DFT results

According to r2SCAN+rVV10, the C(111) [Fd-3m]/BaAgP(0001) [P6_3/mmc] interface has a shortest distance across of 2.64 Å.
According to r2SCAN+rVV10, the CaSc2O4(100) [Pnma]/MoS2(0001) [R3m] interface has a work of separation of 0.446 J/m², a shortest distance across of 3.00 Å and an interface dipole of -0.415 eV.
At the r2SCAN level, Pd/ZnTe(110) shows an interface energy of -0.0602 J/m².
According to r2SCAN+rVV10, Fm-3m Pd(110) on Pnma YFeO3(001) (remark: this method failed a lab check: work of separation) has a work of separation of 1.96 J/m².
According to r2SCAN+rVV10, Fm-3m Cu(110) on I-42d AgAlSe2(101) has a shortest distance across of 2.33 Å and an interface dipole of -0.235 eV.
According to r2SCAN+rVV10, the GeO2(100) [P4_2/mnm]/MgPdF6(11-20) [R-3] interface has a work of separation of 0.533 J/m², a shortest distance across of 1.96 Å and an interface dipole of -0.195 eV.
According to r2SCAN+rVV10, Im-3m Li(110) on Fm-3m Co(111), fit 4 has a work of separation of 2.28 J/m², a shortest distance across of 2.38 Å and a contact potential of -1.88 eV.
At the r2SCAN+rVV10 level, the Pd(100) [Fm-3m]/Ga3PO7(11-20) [R3m] interface (remark: this method failed a lab check: work of separation) shows a work of separation of 1.78 J/m².
At the r2SCAN+rVV10 level, the SrBiO3(10-1) [P2_1/c]/InGaAs2(112) [P-4m2] [zincblende (110)] interface, fit 4 shows a work of separation of 1.63 J/m², a shortest distance across of 1.81 Å and an interface dipole of -0.384 eV.
At the r2SCAN+rVV10 level, 2H-WSe2 (P6_3/mmc, no. 194) shows a shear modulus of 38 GPa and a Young's modulus of 92 GPa. Measurements on WSe2 (P63/mmc) find a Young's modulus of 258.6 GPa (monolayer).
At the r2SCAN+rVV10 level, the Cu(100) [Fm-3m]/HfC(100) [Fm-3m] interface shows a work of separation of 2.48 J/m², a shortest distance across of 1.99 Å and a contact potential of 0.535 eV.
According to r2SCAN+rVV10 with HSE06 band edges, the 2D heterostructure MoS2/W0.25Mo0.75Se2 (remark: this method failed a lab check: barrier for holes) has a hole barrier from the lower sheet into the upper of 0.705 eV.
At the r2SCAN level, a Ru3Hf/a-SiO2 gate stack (remark: a learned potential made the glass) shows an effective work function of 4.29 eV, a work function of the parted electrode of 4.08 eV and a unrelaxed work of separation of 1.68 J/m².
According to r2SCAN+rVV10, the Pt(111) [Fm-3m]/LaTe(100) [Fm-3m] interface has a work of separation of 2.94 J/m², a shortest distance across of 2.64 Å and a contact potential of 2.96 eV.
According to r2SCAN+rVV10, Im-3m W(110) on R-3m CaCN2(01-12) (remark: this method failed a lab check: work of separation) has a work of separation of 1.17 J/m².
According to r2SCAN+rVV10 with HSE06 band edges, CdCl2 on BiClTe has an electron barrier from the lower sheet into the upper of 0.873 eV.
According to r2SCAN+rVV10, Pm-3m SrTiO3(110) on P31c Si3N4(10-10) has a work of separation of 3.22 J/m², a shortest distance across of 1.65 Å and an interface dipole of -3.27 eV.
At the r2SCAN+rVV10 level, the TiH2(101) [I4/mmm]/NbTe4(110) [P4/mcc] interface, fit 3 shows a work of separation of 0.774 J/m², a shortest distance across of 2.42 Å and a contact potential of 0.108 eV.
At the r2SCAN+rVV10 level, the Cu(100) [Fm-3m]/TiAlN2(001) [P4/mmm] [rock salt (100)] interface shows a work of separation of 2.17 J/m², a shortest distance across of 2.15 Å and a contact potential of 2.89 eV.
According to r2SCAN+rVV10 with HSE06 band edges, Fm-3m Ag(111) on R3m InGaZnO4(11-20) (remark: this method failed a lab check: a barrier's change between two metals on one substrate) has an electron barrier of 0.525 eV and a hole barrier of 2.46 eV.
At the r2SCAN+rVV10 level, Fm-3m Pd(110) on Cmcm Sr2Ta2O7(010) (remark: this method failed a lab check: work of separation) shows a work of separation of 1.35 J/m².
According to HSE06 + spin-orbit coupling, In0.125Ga0.875N/In0.125Al0.875N on GaN(0001) (remark: this method failed a lab check: barrier for holes) has a hole barrier from the first layer into the second of 0.605 eV.
According to r2SCAN+rVV10, the 2D heterostructure BiOI/MoSeS has a binding energy of 14.1 meV/Å², a spacing of 3.53 Å and an interface dipole of -0.179 eV.
At the r2SCAN+rVV10 with HSE06 band edges level, MoTe2 on Mo0.75W0.25S2 shows an electron barrier from the lower sheet into the upper of 0.310 eV.
At the r2SCAN+rVV10 with HSE06 band edges level, CaHCl(001) [P4/nmm] on top of Si(100) [Fd-3m] shows a valence offset (film less substrate) of -1.31 eV and a conduction offset (film less substrate) of 2.49 eV.
At the r2SCAN+rVV10 with HSE06 band edges level, the SrGa4(112) [I4/mmm]/RuSb2(010) [Pnnm] interface (remark: this method failed a lab check: a barrier's change between two metals on one substrate) shows an electron barrier of -0.0549 eV and a hole barrier of 0.577 eV.
At the r2SCAN+rVV10 level, the Er(10-10) [P6_3/mmc]/Au(111) [Fm-3m] interface, fit 2 shows a work of separation of 3.69 J/m², a shortest distance across of 2.76 Å and a contact potential of -1.68 eV.
At the r2SCAN+rVV10 level, the Au(111) [Fm-3m]/Sr3Sn2O7(001) [Cmcm] interface, fit 2 (remark: this method failed a lab check: work of separation) shows a work of separation of 1.03 J/m².
At the r2SCAN+rVV10 level, the Mo5Si3(110) [I4/mcm]/Te(10-10) [P3_121] interface (remark: this method failed a lab check: work of separation) shows a work of separation of 2.58 J/m².
At the r2SCAN+rVV10 with HSE06 band edges level, CdS(10-10) [P6_3mc] on top of ThOS(001) [P4/nmm] shows a valence offset (film less substrate) of 0.251 eV and a conduction offset (film less substrate) of 0.595 eV.
According to r2SCAN+rVV10, the Ca(111) [Fm-3m]/Ru(0001) [P6_3/mmc] interface, fit 3 has a work of separation of 2.54 J/m², a shortest distance across of 2.70 Å and a contact potential of -2.25 eV.
According to r2SCAN+rVV10, the KLaO2(10-14) [R-3m]/Al2O3(11-23) [R-3c] interface, fit 2 has a work of separation of 1.97 J/m², a shortest distance across of 1.74 Å and an interface dipole of -2.22 eV.